We ran rev-vdW-DF2 on the band of the symmetric Hf-Cl stretch of Cl bonded to Hf (mixed with the motion of the slab's own bonds; one mode per cell) at the reacting site after the step O-H* + O-HfCl3* → (O)2HfCl2* + HCl (earlier: HfCl4 binds at O-H and loses Cl as HCl) on Si(100)-(2×1), with one OH and one H on each dimer, and every OH on the same side of the row (1.2 nm² cell) (remark: not checked against measurements; the product may have lower forms; less sure, as it couples to atoms that were held) and found that its integrated IR absorption intensity per cell, polarised along the surface normal is 19 km/mol. When the band of the Si-N stretch of NH bonded to Hf and Si (one mode per cell) at the reacting site before the step N-Hf(NH2)(NEtMe)2* + NH3 → N-Hf(NH2)2(NEtMe)* + HNEtMe (earlier: Hf(NEtMe)4 binds at N-H and loses NEtMe as HNEtMe, then NH3 replaces the grafted group's NEtMe with NH2, releasing HNEtMe) on β-Si3N4(0001) surface terminated with 6.0 NH2 and 6.0 NH per nm² (A_cell = 1.5 nm²) is calculated with r2SCAN+rVV10 (remark: not checked against measurements), the integrated IR absorption intensity per cell, polarised along the surface normal is 35 km/mol. When the band of the umbrella of CH3 bonded to O (3 modes per cell) at the reacting site before the step O-H* + O-Hf(OMe)3* → (O)2Hf(OMe)2* + MeOH (earlier: Hf(OMe)4 monomer binds at O-H and loses OMe as MeOH) on amorphous SiO2 with 4.1 OH per nm² (1.5 nm² cell) is calculated with rev-vdW-DF2 (remark: not checked against measurements; one small patch, and a learned potential made the glass), the integrated IR absorption intensity per cell, polarised along the surface normal is 1.3 km/mol. When the band of the Al-C stretch of C bonded to Al and O (one mode per cell) at the reacting site after the step Ru(dmbd)(CO)3 → Ru(dmbd)(CO)2* + CO* (dmbd = 2,3-dimethylbutadiene) on uncovered (111) face of aluminum (A_cell = 1.1 nm²) is calculated with r2SCAN+rVV10 (remark: not checked against measurements; the product may have lower forms), the integrated IR absorption intensity per cell, polarised along the surface normal is 0.1 km/mol. We ran rev-vdW-DF2 on the band of the Hf-O stretch of O bonded to Hf and two Zn (mixed with the symmetric Zn-O stretch of O bonded to Hf and two Zn; one mode per cell) at the reacting site before the step O-H* + O-HfCl3* → (O)2HfCl2* + HCl (earlier: HfCl4 binds at O-H and loses Cl as HCl) on amorphous InGaZnO4 with 6.9 OH per nm² (1.2 nm² cell) (remark: not checked against measurements; one small patch, and a learned potential made the glass) and found that its integrated IR absorption intensity per cell, polarised along the surface normal is 84 km/mol. When the band of the rock of NH2 bonded to two Hf (3 modes per cell) at the reacting site before the step N-H* + HfCl4 → N-HfCl3* + HCl on aminated m-HfO2(001) carrying 3.8 μ2-NH2 and 3.8 μ2-OH per nm² (A_cell = 1.1 nm²) is calculated with DFT-PBEsol (remark: not checked against measurements; rough, from few k-points), the in-plane IR intensity per cell (x + y) is 87 km/mol. We ran rev-vdW-DF2 on the band of the bend of CH bonded to two C and Ru (mixed with the C-C stretch of CH bonded to two C and Ru; the highest in wavenumber of 6 such; 2 modes per cell) at the reacting site before the step C5H5* + H* → CpH (earlier: CpH dissociates at a bond to H) on uncovered (0001) face of ruthenium (A_cell = 1.0 nm²) (remark: not checked against measurements) and found that its integrated IR absorption intensity per cell, polarised along the surface normal is 0.1 km/mol. When the band of the bend of CH bonded to two C and Mo (mixed with the C-C stretch of CH bonded to two C and Mo; the higher in wavenumber of 2 such; one mode per cell) at the reacting site before the step C5H5* + H* → CpH (earlier: CpH dissociates at a bond to H) on bare Mo(110) (1.1 nm² cell) is calculated with DFT-PBEsol (remark: not checked against measurements), the integrated IR absorption intensity per cell, polarised along the surface normal is 0.0 km/mol. When the band of the bend of OH bonded to two Al (mixed with the Mo-F stretch of F bonded to Mo; the 4th highest in wavenumber of 4 such; one mode per cell) at the reacting site before the step O-H* + O-MoF5* → (O)2MoF4* + HF (earlier: MoF6 binds at O-H and loses F as HF) on hydroxylated α-Al2O3(0001), with 15.3 bridging OH per nm² (1.4 nm² cell) is calculated with DFT-PBEsol (remark: not checked against measurements; less sure, as it couples to atoms that were held; rough, from few k-points), the in-plane IR intensity per cell (x + y) is 210 km/mol. When the band of the skeletal bend at N bonded to two C and two Rh (mixed with the symmetric Rh-N stretch of N bonded to two C and two Rh; rock of CH3 bonded to N; the higher in wavenumber of 2 such; one mode per cell) at the reacting site before the step NMe2* + H* → HNMe2 (earlier: HNMe2 dissociates at a bond to H) on uncovered (111) face of rhodium (A_cell = 1.0 nm²) is calculated with r2SCAN+rVV10 (remark: not checked against measurements), the integrated IR absorption intensity per cell, polarised along the surface normal is 0.0 km/mol. When the band of the symmetric C-H stretch of CH3 bonded to Si (3 modes per cell) at the reacting site after the step S-H* + SiMe3(NMe2) → S-SiMe3* + HNMe2 on zinc-blende ZnS(110), with one H2S for each top Zn, a third of them split into SH and H (1.2 nm² cell) is calculated with r2SCAN+rVV10 (remark: not checked against measurements; the product may have lower forms), the integrated IR absorption intensity per cell, polarised along the surface normal is 8.9 km/mol. We ran DFT-PBEsol on the band of the C-C stretch of CH2 bonded to C and Ru (mixed with the C-C stretch of CH3 bonded to C; one mode per cell) at the reacting site after the step Ru(dmbd)(CO)3 → Ru(dmbd)(CO)2* + CO* (dmbd = 2,3-dimethylbutadiene) on uncovered (110) face of tungsten (A_cell = 1.1 nm²) (remark: not checked against measurements; the product may have lower forms) and found that its integrated IR absorption intensity per cell, polarised along the surface normal is 0.0 km/mol. We ran rev-vdW-DF2 on the band of the Ge-S stretch of SH bonded to Ge (2 modes per cell) at the reacting site after the step S-H* + Hf(NMe2)4 → S-Hf(NMe2)3* + HNMe2 on SH/H-terminated Ge(100)-(2×1) (one of each per dimer, all SH on the same side of the dimer row) (A_cell = 1.3 nm²) (remark: not checked against measurements; the product may have lower forms) and found that its integrated IR absorption intensity per cell, polarised along the surface normal is 3.3 km/mol.